Simulation summary

r2SCAN+rVV10 run on Ag₃TeSe₃Br (No. 160) finished: energy above hull = 28 meV/atom, cohesive energy = 2.85 eV/atom, density = 5.73 g/cm³, formation energy with spin-orbit coupling = -0.141 eV/atom